Calculated properties

GdZrCu4Si4 [P4/mmm] | r²SCAN | formation energy -0.54 eV per atom
Ca2AlNbO6 [P21/c] | r2SCAN+rVV10 | formation energy -3.36 eV per atom
Mg7Sc16CrO32 [P-43m] | r²SCAN | formation energy -3.50 eV per atom
Zn15TcO16 [Cm] | r²SCAN | formation energy -1.52 eV per atom